Simulation summary

## Ge-substituted ZnO in the zinc blende structure, 2.08% of cation sites, charge-balanced by empty cation sites (2.08% of cation sites), stress-free, one quasi-random Zn46GeO48 cell
r2SCAN+rVV10 results
remark: not checked against measurements
energy relative to the wurtzite phase: 19.7 meV per formula unit

## cubic rocksalt (B1) ZnO with lithium and indium substituting 16.7% and 16.7% of the cations, respectively, stress-free, one quasi-random Zn32Li8In8O48 cell
r²SCAN results
remark: the same calculation in r2SCAN+rVV10 missed its lab check
energy relative to the wurtzite phase: 34.9 meV per formula unit

## cubic rocksalt (B1) Al₀.₆₇Sc₀.₃₃N with zinc and titanium substituting 8.33% and 8.33% of the cations, respectively, stress-free, one quasi-random Al24Sc16Ti4Zn4N48 cell
GGA-PBEsol results
remark: the same calculation in r2SCAN+rVV10 missed its lab check
energy relative to the wurtzite phase: -8.0 meV per formula unit

## gallium and gadolinium co-doped AlN, hexagonal BN-like polymorph with planarity enforced, 16.7% and 16.7% of cation sites respectively, stress-free, one quasi-random Al32Ga8Gd8N48 cell
r²SCAN results
remark: not checked against measurements
energy relative to the wurtzite phase: 298.8 meV per formula unit

## aluminum-doped rocksalt ZnO, dopant site fraction 12.5%, compensating cation-vacancy site fraction 6.25%, stress-free, one quasi-random Zn39Al6O48 cell
r²SCAN results
remark: the same calculation in r2SCAN+rVV10 missed its lab check
energy relative to the wurtzite phase: 127.5 meV per formula unit

## rock salt Al0.67Sc0.33N with P on 4.17% of the anion sites, stress-free, one quasi-random Al32Sc16P2N46 cell
r2SCAN+rVV10 results
remark: this method missed its lab check
energy relative to the wurtzite phase: 179.9 meV per formula unit

## ZnO in the flat-layer P6_3/mmc-type hexagonal structure (planarity imposed), cation sites 8.33% occupied by In and 4.17% vacant for charge neutrality, stress-free, one quasi-random Zn42In4O48 cell
r2SCAN+rVV10 results
remark: not checked against measurements
energy relative to the wurtzite phase: 65.4 meV per formula unit

## layered hexagonal (held flat) GaN with Be on 4.17% of the cation sites and Zr on 4.17% of the cation sites, stress-free, one quasi-random Ga44Be2Zr2N48 cell
LDA results
remark: not checked against measurements
energy relative to the wurtzite phase: 423.6 meV per formula unit